Simulation summary

SiO2 in non-crystalline form, one NO molecule, diffusion bottleneck of a single cell, in an Si7O7 ring, centered 2.22 Å from the closest atom of the guest-free glass, closest contact d(N–O) = 2.51 Å by r²SCAN+rVV10 (remark: not checked against measurements; a learned potential made the glass; the search can miss sites where the gas takes an electron or reacts) => Ea for permeation (highest transition state on the easiest route through the glass vs. the free gas) 0.46 eV, diffusion barrier (highest point on the lowest-barrier path through the glass, relative to the lowest-energy site) 0.82 eV, zero-point energy correction to the permeation barrier 0.05 eV
initially bare RuAl(110), after adsorbing 1.0 H per nm², removal of one surface atom as Ru(g), 1.00 nm² cell by r²SCAN+rVV10 (remark: not checked against measurements; an upper bound; r2SCAN+rVV10's magnetism here may be an artefact) => lowest removal energy found among the sites, with any ligands supplied by the surface 7.26 eV
(001) face of silicon (2×1 structure, rest of the surface covered with H), band of the rock of CH3 bonded to Si (mixed with the wag of SiH2 bonded to C and Ge; Si-C stretch of CH3 bonded to Si; the lower in wavenumber of 2 such; one mode per cell) at the reacting site after the step SiH3CH3(g) → SiH2CH3* + H* (at the two atoms of one dimer (bare Ge and bare Ge)), computational cell 2.4 nm² in area by r²SCAN+rVV10 (remark: not checked against measurements; this method's intensities are noisy on Si and Ge, and weak ones by twofold or more; the product may have lower forms) => infrared intensity I⊥ (per cell, field perpendicular to the surface plane) 4.3 km/mol
reaction TiCpCl3* + H* → TiCl3* + CpH* on Al-terminated γ-TiAl(110) by r²SCAN+rVV10//rev-vdW-DF2 (remark: the same calculation in rev-vdW-DF2 missed its lab check; the energy of spin polarization is rev-vdW-DF2's; the path may rise further; only an estimate, as no saddle converged; the slab's lower magnetic state isn't used) => transition-state energy relative to the separately adsorbed reactants 0.89 eV
o-HfO2 (Pca2₁, polar), (011) film, 0% biaxial strain, homogeneous switching via the tetragonal phase by HSE06 on r²SCAN+rVV10 geometries => calculated band gap Eg (at the transition state) 6.4 eV
Mo (molybdenum) (space group Im-3m), Ru substituting for Mo at the unstable stacking fault for 1/2[11-1] slip on (112) by DFT-r2SCAN => net atomic charge of Ru from Bader analysis, site nearest the fault plane -0.84 e, nearest-neighbour distance of Ru at the site closest to the fault plane 2.609 Å, Q_Bader(Ru), far from the fault -0.86 e, Ru nearest-neighbour distance far from the fault plane 2.744 Å, relaxation volume Ω_rel in the bulk-like region distant from the fault -1.8 Å³
amorphous MoO3, OH coverage 4.1 nm⁻² (native MoOx model), reaction Ru(chd)(CO)3 → Ru(chd)(CO)2* + CO (Ru(chd)(CO)3 = tricarbonyl(1,3-cyclohexadiene)ruthenium), 1.46 nm² periodic slab, gas held at 10 Pa by transition-state theory on optB88-vdW//r²SCAN+rVV10 (remark: r2SCAN+rVV10 missed its lab check on sticking probabilities; from a constrained structure, not a true saddle; one patch of a glass that a learned potential made; with estimated vibrations) => log10 of the probability of reaction per gas-surface collision at 250 °C -3.5
2H-moly disulfide, Ce-on-Mo substitution by r²SCAN+rVV10 with HSE06 band edges (remark: not converged with the cell's size; less sure for a partly filled d or f shell; a lower state may be missing; not checked against measurements) => transition level ε(0/-1) measured from the VBM 0.36 eV, transition level ε(0/-1) measured down from the CBM 1.12 eV
the coincidence interface of Al-terminated θ-CuAl2(001) with Ti(0001), matched at 3:15 surface cells, rotated by 15°, Ti strained by 0.1% and -3.6% by DFT-PBEsol (remark: the same calculation in r2SCAN missed its lab check; an idealized interface; the partner is strained, as a thick film wouldn't be; the partner has distorted; the interface was relaxed in a higher electronic state; its electronic or magnetic state is unsure) => work of adhesion 3.40 J m⁻², work of separation, with each side retaining its own interfacial atoms 3.40 J m⁻²
O-O dimer formed by self-trapped holes (peroxide, defect charge +2) in an amorphous oxide with cation ratio In:Ga:Zn = 5:1:3, averaged over sites at the valence band maximum by HSE06 (relaxed in HSE06) (remark: a learned potential made the glass; not checked against measurements, and a related check on crystals missed) => effective U of the defect -0.50 eV
C at the coincidence interface of Rh(111) with β-Si3N4(0001), one solute atom per 1.56 nm², matched at 25:3 surface cells, rotated by 30°, Si3N4 strained by 2% and 2% by RPBE (remark: the same calculation in r2SCAN missed its lab check; an idealized interface, with no sites tried inside the Si3N4) => effect of solute on work of separation, per solute atom, Rice-Wang (positive = cohesion-enhancing, negative = embrittling), Rh-side fracture surface carrying the solute 0.19 eV
B4C (tetraboron carbide) (space group Cm), H-on-C substitution, Wyckoff 2a site, 4-fold coordinated by B, mean neighbour distance 1.56 Å by DFT-r2SCAN => shortest H–B separation, defect charge +1 1.27 Å, off-centre displacement of the H atom at charge +1 0.91 Å, shortest H–B separation, defect charge 0 1.30 Å, off-centre displacement of the H atom at charge 0 0.93 Å, shortest H–B separation, defect charge -1 1.25 Å, off-centre displacement of the H atom at charge -1 0.95 Å
gaseous TaF5, name: tantalum pentafluoride by ωB97X-D3(BJ) => zero-point vibrational energy 0.305 eV, ω_min (harmonic) 106 cm-1, highest vibrational frequency in the harmonic approximation 744 cm-1
gaseous InMe2(iPr), name: isopropyldimethylindium by binary-encounter-Bethe (BEB) theory on Hartree-Fock orbitals with an ωB97M-V threshold (remark: not checked against measurements) => total electron ionization cross section at 70 eV 18.6 Å², total electron ionization cross section at 100 eV 18.1 Å², total electron ionization cross section at 200 eV 14.4 Å², total electron ionization cross section at 500 eV 8.56 Å², total electron ionization cross section at 1000 eV 5.22 Å²
clean Ru(0001), reaction CoCp(CO)2 → Co(C5H5)(CO)* + CO* (dissociative adsorption), slab model with a 1.01 nm² lateral cell by r²SCAN+rVV10 (remark: not checked against measurements) => ΔE_rxn from the separated reactants to the product -4.11 eV, reaction energy for the lowest-energy site found, from separated reactants to product -4.25 eV
a regular Si-O bond near the interface of amorphous HfO2 on amorphous SiO2, 1.3 Å into the amorphous SiO2 from interface 1, total charge 0, reaction: Si-O + HF → Si-F + H-O by HISS (remark: one path at one site in one model; an end point may not be fully relaxed; more than one step, with one saddle converged; not checked against measurements) => ETS − E(site⁰) − E(HF, gas) 1.44 eV